Calculated properties

LDA predicts that zinc-blende BeSe [F-43m] has a volume per atom of 16.5 Å³ per atom.
LDA gives ZrWN [P3m1] a volume per atom of 13.5 Å³ per atom.